1. KP2Pd2Y in P63/mmc: r2SCAN magnetic moment 0.00 μB/atom
2. LuN3Zn3 in P63/mmc: HSE06 magnetic moment 0.00 μB/atom
3. LiN2NiSr2 in Pmmm: HSE06 magnetic moment 0.00 μB/atom
4. Br6CaRa2 in P-62m: r2SCAN+rVV10 magnetic moment 0.00 μB/atom
5. AsSnTi2 in P-6m2: r2SCAN magnetic moment 0.00 μB/atom
6. PmErCl6 in P-6: r2SCAN (remark: 4f moments left out) magnetic moment 0.00 μB/atom
7. CoMg2MoO6 in R3: r2SCAN+U magnetic moment 0.00 μB/atom
8. B2CoLuMn in I-4m2: PBE magnetic moment 0.40 μB/atom
9. BCLi2 in P63/mmc: r2SCAN+rVV10 magnetic moment 0.00 μB/atom
10. PVZr in Pnma: r2SCAN magnetic moment 0.00 μB/atom
11. Y3Al2Si4 in P-6m2: r2SCAN magnetic moment 0.00 μB/atom
12. GeI2La2 in R-3m: r2SCAN+D4 magnetic moment 0.00 μB/atom